Computed values

crystal & symmetry & system & method & remark & result \\
\hline
antipolar Pbca Hf0.5Zr0.5O2 (211) slab in vacuum (5 cation layers) & - & indexed with a = 10.0 Å, b = 5.2 Å, c = 5.1 Å, alternating Hf/Zr planes, +1.5% in-plane biaxial strain, unpassivated & r²SCAN+rVV10 & not checked against measurements; it may have no barrier to the lower form; only metastable & longitudinal surface stress along the 7.39 Å edge of the surface cell (negative if compressive) 3.29 N/m; surface stress σs perpendicular to the 7.39 Å cell vector (negative if compressive) 3.55 N/m; magnitude of the shear component of the surface stress along the 7.39 Å axis 0.00 N/m \\
R3m InGaZnO4 with 11.1% of the In atoms replaced by P (1.4×10²¹ cm⁻³) & - & gallium and zinc occupying different crystal layers, neutral dopant superlattice, r2SCAN cell parameters of the undoped host, site symmetry m (Cs), SOC excluded & TASK on r²SCAN geometries & not checked against measurements; another form is close in energy, and other methods may prefer it & ratio of doped to pristine conduction band velocity where EF would lie with one electron per dopant, corrected for the array's zone folding 0.93; conduction-band spectral weight after unfolding, at the energy one electron per impurity atom would reach 87 %; P character of the conduction band at the Fermi level corresponding to one electron per dopant 1.6 %; conduction-band character from the original atom on the dopant site before substitution, at the one-electron-per-dopant Fermi level 2.8 % \\
gas-phase dissociative electron attachment e⁻ + Pt(MeCp)HMe2 → PtHMe2 + MeCp⁻ & - & - & r²SCAN-D4//ωB97X-D3(BJ) & not checked against measurements & thermodynamic energy threshold E_thr at 0 K 1.63 eV \\
HfB2 & #191 & Fe_Hf, chemical potentials bounded by the elemental phases or spontaneous vacancy formation, competing compounds not considered & PBEsol on r²SCAN geometries & not checked against measurements; may not be converged with the cell's size & dissolution energy of Fe from bulk Fe (Hf-rich) 4.07 eV; dissolution energy of Fe from bulk Fe (B-rich) 0.83 eV \\
near-interface Ga vacancy in a pseudomorphic Al0.25Ga0.75N/GaN(0001) heterostructure & - & 6.2 Å into GaN from interface 1, Ga-face GaN (0001) / Al0.25Ga0.75N, 4-fold N coordination & DFT (r2SCAN) & one site in one model; one charge is only metastable; the defect moves or rebonds away from this site; the same calculation in HSE06 missed its lab check & thermodynamic charge-state transition energy (+4/+3) from the valence band top of GaN -0.40 eV \\
near-interface C_O with added H in a-SiO2/a-InGaZnO4 (model 2) & - & 6.6 Å into the a-InGaZnO4 from interface 1 & DFT (r2SCAN) & one site in one model; the passivant doesn't stay bonded at the defect; its depth differs with its charge; this method missed its lab check & O-H bond length, charge state +7 1.002 Å; harmonic-approximation O-H stretch wavenumber ν̃ at q = +7 2993 cm⁻¹; anharmonic ν̃(O–H) stretch, charge state +7 2557 cm⁻¹; harmonic vibrational frequency of the O-D stretch, charge +7 2179 cm⁻¹; anharmonic fundamental O–²H stretch wavenumber, charge state +7 1957 cm⁻¹ \\
orthorhombic Sb2Se3 & Pnma & interstitial Cu & hybrid DFT (HSE06) & a lower state may be missing; less sure for a partly filled d or f shell; this method missed its lab check & (+/-) transition level above the valence band 1.20 eV; (+/-) transition level below the conduction band 0.24 eV \\
one C atom on free-standing monolayer 1H-WSe2 with one Se vacancy in the upper face & - & - & HSE06-D3(BJ) on r²SCAN+rVV10 geometries & barely checked against measurements & adsorption energy E_ads at the most favourable site (referenced to the free atom, positive means bound) 7.66 eV \\
S_1 on Rh(110) & - & - & DFT-PBEsol & the same calculation in r2SCAN+rVV10 missed its lab check on barriers & hopping barrier along the easiest diffusion direction 0.440 eV; adatom migration barrier for hopping in the second most favourable direction 0.765 eV \\
perovskite SrHfO3 with 1 In for Hf and 1 F for O in 8 formula units & - & lowest arrangement found, stress-free, space group P1, pseudocubic axes a ≤ b ≤ c & PBEsol on r²SCAN+rVV10 geometries & not checked against measurements & average Born effective charge of In along the a axis 3.72 e; mean In BEC along b 3.76 e; average Born effective charge of In along the c axis 3.20 e; average Born effective charge of O along the a axis -2.69 e; mean O BEC along b -2.69 e; average Born effective charge of O along the c axis -2.58 e \\
beta-Si3N4 & #176 & Si_N–Ti_Si, charge +3, spin 1, on the N site with 3 Si at a mean 1.74 Å, about Cs symmetry, nucleus: Si with 3 N at 1.70 to 1.75 Å, 2.71 Å from the atom with the most spin, mean of 2 alike & DD-PBE0 on HSE06 geometries & the isotropic part lacks core polarization & ²⁹Si a_iso -9.19 MHz; anisotropic ²⁹Si hyperfine constant b (A∥ = a + 2b) -2.46 MHz \\
polar Pca2₁ Hf0.5Zr0.5O2 with cation-site fractions of 6.25% Ge and 6.25% Ce & - & fully relaxed, one Hf14Zr14Ge2Ce2O64 special quasirandom structure (SQS), single-domain, x_1 along the long axis and x_3 along P, with P referenced to fluorite & DFT-PBEsol & not checked against measurements; uncertain, as one strain is very soft & piezoelectric strain coefficient d33 -3.0 pm/V; piezoelectric strain coefficient d31 -4.3 pm/V; piezoelectric strain coefficient d32 -2.6 pm/V; piezoelectric strain coefficient d15 -5.0 pm/V; piezoelectric strain coefficient d24 14.2 pm/V \\
amorphous mixed oxide of indium, gallium and zinc in the atomic proportions 5:1:6 & - & In atom (bonded to 5 O; 3.99 Å from the defect) at an O vacancy holding two H (charge 0; as two H on metals; the missing O was bonded to 4 Zn; nearest metals Zn at 1.9 Å, Zn at 1.9 Å, Zn at 1.9 Å, Zn at 2.2 Å and Ga at 3.5 Å) & DFT (r2SCAN) & not checked against measurements; a learned potential made the glass; with the core hole its sign may differ & initial-state In 1s core-level binding energy shift relative to the In average in the defect-free film 0.23 eV; In 1s BE shift (initial state only, same atom, defective minus pristine) -0.08 eV \\
adsorbed NHNH on Ir(100) & - & - & r²SCAN+rVV10//rev-vdW-DF2 & the same calculation in rev-vdW-DF2 missed its lab check on binding energies & harmonic-oscillator adsorption free energy at 10 Pa, 200 °C -2.23 eV; harmonic-oscillator adsorption free energy at 10 Pa, 300 °C -1.95 eV; harmonic-oscillator adsorption free energy at 10 Pa, 400 °C -1.68 eV \\
SiH4 adsorbate on Co/Si-terminated CoSi(100) with a preadsorbed iPr-amd density of 1.3 nm⁻² & - & 1.56 nm² cell, iPr-amd: N,N'-diisopropylacetamidinate & rev-vdW-DF2 & it may split as it lands & adsorbate net charge from Bader charge analysis -0.13 e; adsorption-induced work function shift Δφ 0.12 eV; highest harmonic wavenumber of the adsorbate 2060 cm⁻¹ \\
Ti(N(CH3)2)3Cp adsorbed on Si-terminated C54-TiSi2(111) precovered with 7.7 CH3 per nm² & - & lateral cell area: 1.82 nm² & rev-vdW-DF2 & this method missed its lab check on clean surfaces; it binds differently on the clean surface & weakening of adsorption relative to the clean surface (positive if weaker) 0.60 eV \\
gaseous SiCl3(StBu) & - & name: (tert-butanethiolato)trichlorosilane & binary-encounter-Bethe (BEB) theory on Hartree-Fock orbitals with an ωB97M-V threshold & this method missed its lab check & maximum total electron ionization cross section σ_max 24.8 Å² \\
corundum (Al2O3) & - & Mg_Al–Zn_Al, lowest-energy configuration for each charge state & DFT (r2SCAN) & the supercell may bias an open shell's anisotropy; not checked against measurements & minimum principal component of the elastic dipole tensor, charge state +1, Fermi level at the valence band maximum (positive for expansion) 9.9 eV; median eigenvalue of Pij for q = +1 and EF = Ev (positive = lattice expansion) 12.6 eV; P1 in the +1 charge state for EF = Ev (elastic dipole principal values ordered P1 ≥ P2 ≥ P3, positive for dilatation of the crystal) 17.5 eV \\
the first intermediate in the aqueous cleavage of the Si-Ge bond of Si(GeH3)(OH)F-GeH3 (a cluster model of SiGe) by HF2⁻ & - & 3 further explicit waters, etchant at 1 mol/L, associative path; at this point: adduct & B3LYP-D4/C-PCM & - & r(Si–Ge_leaving) 2.403 Å \\
the reaction Cu(hfac)(cod)* → Cu(cyclo[CCH2CH2CHCHCH2CH2CH])(hfac)* + H* on Al-terminated θ-CuAl2(001) precovered with 3.8 C2H5 per nm² & - & 1.83 nm² cell, cod: 1,5-cyclooctadiene, hfac: hexafluoroacetylacetonate & rev-vdW-DF2 & this method missed its lab check on clean surfaces' barriers; the layer rearranges into a higher form than its reference, and a lower one may exist; an adsorbed state may be short-lived; it may split as it lands; the barrier may be too high, as the path starts above the reactants' lowest state; the surface itself rearranges & barrier height from the adsorbed reactant to the transition state 1.32 eV \\
Si & - & C_Si–Zn_Si, lowest-energy configuration for each charge state & DD-r²SCAN & - & (-/2-) double acceptor level above the valence band 0.65 eV; pressure coefficient of the (-1/-2) charge transition level with respect to the valence band edge -4 meV/GPa; d(EC − ET)/dp, -1/-2 level -13 meV/GPa \\
InAl3P4 & #215 & Ti_Al, ordered alloy, under the most favorable growth conditions for the defect, Δμ_Ti = -2.63 eV and Δμ_Al = -1.47 eV relative to the elemental phases & r²SCAN with HSE06 band edges & not checked against measurements & ΔEf(q = +1) with the Fermi energy at the VBM 0.68 eV; ΔEf(q = 0) with the Fermi energy at the VBM 1.83 eV; ΔEf(q = -1) with the Fermi energy at the VBM 3.90 eV; formation energy with the Fermi level at midgap 1.83 eV \\
HF-induced splitting of GeH(SiH3)2-SiH3 (SiGe model cluster) at its Ge–Si bond with H3O⁺ as co-reactant under aqueous conditions & - & dissociative pathway, +3 explicit H2O, 1 M etchant preassociated & ωB97M-V/C-PCM//B3LYP-D4 & this method missed its lab check; ωB97M-V's barriers for Ge and SiGe are far above those from measured etch rates & Gibbs energy of activation at 25 °C taken as the largest increase from the reactants or any preceding minimum 191.9 kJ mol⁻¹; log10(k_Eyring/s⁻¹) per bond at 25 °C with 1 mol/L pre-associated etchant -20.8 \\
net deposition reaction Mo(CO)6 (g) + 6 SiH2I2 (g) -> MoSi2 (s) + 4 SiHI3 (g) + 6 CO (g) + 4 H2 (g) & - & - & CCSD(T) with measured sublimation enthalpies and rev-vdW-DF2's formation energy of the solid & - & ΔH_rxn(298 K) 0.58 eV \\
exit-channel complex of the protolysis TiH2Cl2(g) + H2(g) → TiH3Cl(g) + HCl(g) & - & multiplicity = 1 & ωB97M-V//ωB97X-D3(BJ) & not checked against measurements & enthalpy relative to the separated reactants at 298 K 166.0 kJ mol⁻¹ \\
reaction Al(iPr-amd)(CH3)* → Al(CH3)* + iPr-amd* on Al/Cu-terminated η2-CuAl(001) (axes b < c < a) & - & iPr-amd: N,N'-diisopropylacetamidinate & optB88-vdW//rev-vdW-DF2 & the same calculation in rev-vdW-DF2 missed its lab check; the barrier may be far too high, as the path may not begin at the reactant's lowest pose & barrier height from the adsorbed reactant to the transition state 1.40 eV \\
gaseous TaCl4(NiPr2) & - & name: tetrachloro(diisopropylamido)tantalum & binary-encounter-Bethe (BEB) theory on Hartree-Fock orbitals with an ωB97M-V threshold & not checked against measurements & ionization rate constant Kiz for Maxwellian electrons at Te = 2 eV 4.8e-16 m³/s; ionization rate constant Kiz for Maxwellian electrons at Te = 3 eV 4.7e-15 m³/s; ionization rate constant Kiz for Maxwellian electrons at Te = 5 eV 3.6e-14 m³/s; ionization rate constant Kiz for Maxwellian electrons at Te = 10 eV 2.1e-13 m³/s \\
(Zn, Ti)-codoped w-AlN with Zn on 16.7% and Ti on 16.7% of cation sites & - & (0001)-oriented film at -1% epitaxial strain, biaxial, one Al32Zn8Ti8N48 special quasirandom structure, uniform switching through the hexagonal layered (h-BN-type) phase & HSE06 on r²SCAN+rVV10 geometries & not checked against measurements & ferroelectric switching energy barrier 403.7 meV per formula unit \\
monoclinic HfO2 & #14 & substitutional vanadium impurity at the Hf site, charge -2, spin 3/2, about C1 symmetry, nucleus: O with 2 Hf at 1.96 to 2.06 Å and 1 V at 2.04 Å, 2.04 Å from the atom with the most spin & r²SCAN on HSE06 geometries & in a test radical the isotropic part was over 25% off the all-electron value & Fermi contact hyperfine coupling a_iso of ¹⁷O 1.45 MHz; ¹⁷O dipolar hyperfine coupling T (A∥ = a_iso + 2T) -0.73 MHz \\
α-cristobalite SiO2(101) with 4.9 single silanols per nm² & - & surface O atom (bonded to Si, and to Ni of the adsorbate; level with the adsorbate-free surface's top heavy atom) beside the adsorbed product of the step O-Ni(C5H5)* + HCOOH → O-Ni(O2CH)* + CpH (earlier: NiCp2 binds at O-H and loses Cp as CpH), coverage 0.61 per nm² & HSE06 ΔSCF on r²SCAN+rVV10 geometries & its lab check passed, but had no case like this; the product may have lower forms & O 1s binding energy (referenced to the vacuum level of the adsorbate-free surface, calibrated to one measured line) 536.34 eV; XPS chemical shift of O 1s from the substrate component -1.62 eV \\
B substituted at the Ti position in non-crystalline Ti38B25N37 & - & sample mean, one value per site & PBEsol on r²SCAN geometries & not checked against measurements; a learned potential made the glass & formation energy of the substitutional atom, bulk B and Ti references 3.23 eV \\
amorphous mixed oxide of indium, gallium and zinc in the atomic proportions 3:1:1 & - & O atom (bonded to 2 In and 1 Ga; 3.23 Å from the defect) at an O vacancy with one H 3.6 Å away (charge -1; as H on metal; the missing O was bonded to 3 In; the metals nearest to the vacant site are Ga at 1.7 Å, In at 1.7 Å, In at 2.3 Å, In at 3.1 Å and In at 3.1 Å) & HSE06 on r²SCAN geometries & such values missed their lab check; a learned potential made the glass; it may ionize in a larger cell; metals trap two of the electrons, and in HSE06 such forms are almost never as stable as charge +1 & nuclear quadrupole coupling constant C_Q of ¹⁷O 6.15 MHz \\